Computed values

monoclinic C₁₅H₁₂Br₂N₂O₃ in Cc, substitutional fluorine on the oxygen site (F_O), position 4a, x/a = 0.22, y/b = 0.09, z/c = 0.71
functional: DFT-HSE06
transition level ε(+/0) measured from the VBM: 1.70 eV
transition level ε(+/0) measured down from the CBM: 1.49 eV

anorthite (CAS2) in P1̄, substitutional nitrogen on the oxygen site (N_O), Wyckoff 2i, at 0.01 0.07 0.33 in direct coordinates
functional: DD-RSH-CAM
transition level ε(3+/2+) measured from the VBM: 2.65 eV
transition level ε(3+/2+) measured down from the CBM: 6.83 eV
transition level ε(0/−) measured from the VBM: 5.42 eV
transition level ε(0/−) measured down from the CBM: 4.05 eV

hexagonal W₂MoSe₂S₄ in P6̄m2, substitutional niobium on the molybdenum site (Nb_Mo)
functional: r2SCAN+rVV10 with HSE06 band edges
transition level ε(0/−) measured from the VBM: 0.11 eV
transition level ε(0/−) measured down from the CBM: 1.37 eV

Zn5Te4S in Imm2, F on S's site
functional: DD-RSH-CAM
transition level ε(+/−) measured from the VBM: 1.36 eV
transition level ε(+/−) measured down from the CBM: 1.00 eV

hexagonal La2O3 in P-3m1, Ge on La's site next to a vacancy of La
functional: DFT-HSE06
remark: the host may rearrange around Ge_La–v_La(-4); Ge_La–v_La(-4) may not be converged; some electrons of Ge_La–v_La(-6) may be the host's own; Ge_La–v_La(-6) may not be converged; Ge_La–v_La can rearrange into a lower defect; the host may rearrange around Ge_La–v_La(-6)
transition level ε(4−/6−) measured from the VBM: 4.89 eV
transition level ε(4−/6−) measured down from the CBM: 0.41 eV

o'-phosphorus pentoxide, oxygen-site vacancy (V_O), 8d site (0.13, 0.0, 0.29)
functional: r2SCAN+rVV10 with HSE06 band edges
transition level ε(2+/0) measured from the VBM: 2.77 eV
transition level ε(2+/0) measured down from the CBM: 4.67 eV
transition level ε(0/−) measured from the VBM: 5.12 eV
transition level ε(0/−) measured down from the CBM: 2.31 eV
transition level ε(−/2−) measured from the VBM: 5.14 eV
transition level ε(−/2−) measured down from the CBM: 2.30 eV

orthorhombic BaB₂Se₆ in Cmce, boron-site vacancy (V_B)
functional: r2SCAN with HSE06 band edges
remark: further charges may be stable
transition level ε(0/−) measured from the VBM: 0.78 eV
transition level ε(0/−) measured down from the CBM: 1.93 eV

tetragonal ordered Hg₀.₅Zn₀.₅Te in P4̄m2, substitutional lithium on the zinc site (Li_Zn)
functional: r2SCAN+rVV10 with HSE06 band edges
transition level ε(0/−) measured from the VBM: 0.02 eV
transition level ε(0/−) measured down from the CBM: 0.95 eV

CdInPSe in R3m, C on P's site
functional: DD-RSH-CAM
transition level ε(0/−) measured from the VBM: 0.05 eV
transition level ε(0/−) measured down from the CBM: 1.51 eV

tetragonal Cu₂HgO₄ in I4₁/a, substitutional nitrogen on the oxygen site (N_O)
functional: r2SCAN with HSE06 band edges
transition level ε(+/0) measured from the VBM: 0.64 eV
transition level ε(+/0) measured down from the CBM: 0.97 eV
transition level ε(0/−) measured from the VBM: 1.54 eV
transition level ε(0/−) measured down from the CBM: 0.07 eV

monoclinic CuNbO₃ in C2/m, oxygen-site vacancy (V_O), Wyckoff 4i, at 0.13 0 0.44 in direct coordinates
functional: DD-RSH-CAM
remark: further charges may be stable
transition level ε(2+/0) measured from the VBM: 2.02 eV
transition level ε(2+/0) measured down from the CBM: 1.10 eV

orthorhombic RbLiHfS₃ in Cmcm, lithium-site vacancy (V_Li)
functional: r2SCAN with HSE06 band edges
remark: further charges may be stable
transition level ε(+/−) measured from the VBM: 0.64 eV
transition level ε(+/−) measured down from the CBM: 1.87 eV